Simulation summary

strained cells' stresses (r2SCAN) predicts that ordered inverse spinel MgIn2O4 (space group P4122) (temperature: 900, bands: hse06, carriers: electrons, doping: 19) has a longitudinal modulus, as AMSET was given it of 238 GPa.
strained cells' stresses (r2SCAN+rVV10) gives SrZnOSe (space group P63mc) a longitudinal modulus, as AMSET was given it of 108 GPa.
strained cells' stresses (r2SCAN) predicts that Ag2MgSnS4 (space group P-42m) has a longitudinal modulus, as AMSET was given it of 78 GPa.
strained cells' stresses (r2SCAN+rVV10) predicts that MgCdTeSe (space group R3m) has a longitudinal modulus, as AMSET was given it of 64 GPa.
strained cells' stresses (r2SCAN) gives K2Mg3SiP4 (space group C222) a longitudinal modulus, as AMSET was given it of 48 GPa.
strained cells' stresses (r2SCAN+rVV10) predicts that Cu2ZnGeTeS3 (space group Cm) (temperature: 900, carriers: electrons, doping: 19) has a longitudinal modulus, as AMSET was given it of 120 GPa.
strained cells' stresses (r2SCAN+U) predicts that lutetium copper oxide (LuCuO3) (space group Pnma) has a longitudinal modulus, as AMSET was given it of 245 GPa.
strained cells' stresses (r2SCAN) predicts that ZnBeGe2N4 (space group Pc) (temperature: 900, bands: hse06, carriers: electrons, doping: 19) has a longitudinal modulus, as AMSET was given it of 363 GPa.
strained cells' stresses (r2SCAN+rVV10) gives CdInAsS (space group R3m) a longitudinal modulus, as AMSET was given it of 91 GPa.
strained cells' stresses (r2SCAN) predicts that LaPN2 (space group C2/c) has a longitudinal modulus, as AMSET was given it of 124 GPa.
strained cells' stresses (r2SCAN+rVV10) gives chalcopyrite LiGaSe2 a longitudinal modulus, as AMSET was given it of 67 GPa.
strained cells' stresses (r2SCAN+rVV10) gives hafnium tin sulfide (HfSnS3) (space group Pnma) (temperature: 300, carriers: holes, doping: 19) a longitudinal modulus, as AMSET was given it of 61 GPa.
strained cells' stresses (r2SCAN) gives Ag2Ga2TeSe3 (space group C2) a longitudinal modulus, as AMSET was given it of 77 GPa.
strained cells' stresses (r2SCAN+rVV10) gives scandium gallium sulfide (ScGaS3) (space group Cmc21) a longitudinal modulus, as AMSET was given it of 69 GPa.
strained cells' stresses (r2SCAN+rVV10) predicts that RbCaAs (space group P4/nmm) has a longitudinal modulus, as AMSET was given it of 40 GPa.
strained cells' stresses (r2SCAN) predicts that SnGeO4 (space group Cmmm) has a longitudinal modulus, as AMSET was given it of 387 GPa.
r2SCAN meta-GGA gives Li2Si2O5 (space group Ccc2) (temperature: 300, carriers: electrons, doping: 19) a longitudinal modulus, as AMSET was given it of 153 GPa.
strained cells' stresses (r2SCAN+rVV10) predicts that FeSbTe (space group P21/c) has a longitudinal modulus, as AMSET was given it of 224 GPa.
strained cells' stresses (r2SCAN+rVV10) predicts that InBr2 (space group Pnna) has a longitudinal modulus, as AMSET was given it of 23 GPa.
r2SCAN meta-GGA gives gallium aluminum nitride (GaAlN2) (space group P3m1) (temperature: 300, carriers: electrons, doping: 19) a longitudinal modulus, as AMSET was given it of 368 GPa.
strained cells' stresses (r2SCAN+rVV10) gives Mg4CdSe5 (space group P3m1) a longitudinal modulus, as AMSET was given it of 73 GPa.
strained cells' stresses (r2SCAN) gives ScGa(BO3)2 (space group R-3) a longitudinal modulus, as AMSET was given it of 328 GPa.
strained cells' stresses (r2SCAN+rVV10) predicts that scandium indium selenide (ScInSe3) (space group Cmc21) has a longitudinal modulus, as AMSET was given it of 56 GPa.
r2SCAN meta-GGA gives chalcopyrite LiGaTe2 (temperature: 600, carriers: electrons, doping: 19) a longitudinal modulus, as AMSET was given it of 49 GPa.